Q: What does r2SCAN ΔSCF on r2SCAN+rVV10 geometries give for an O atom (in a molecule with no bond to the surface; bonded to C and Si; one of 3 alike) of intact adsorbed SiPh(OMe)3 on amorphous SiO2 with a surface Si-CH3 density of 4.1 nm⁻² (areal coverage of 0.69 per square nanometer) (remark: not checked against measurements; one small patch, and a learned potential made the glass)?
A: The core-level O 1s binding-energy shift (relative to O bonded to C and Si in gaseous SiPh(OMe)3) is -0.79 eV, the initial-state part of the O 1s shift (relative to O bonded to C and Si in gaseous SiPh(OMe)3) is -0.09 eV and the final-state (screening) part of the O 1s shift (relative to O bonded to C and Si in gaseous SiPh(OMe)3) is -0.70 eV.